First-principles data

Ba4SrAu2S2O6 in C2/m; DFT (r2SCAN) (remark: doubtful: the cell and its end members may not have kept one structure); E_mix (ref. Ba₄SrAu₂O₈ and Ba₄SrAu₂S₈, both I4/mmm) 73.45 meV per atom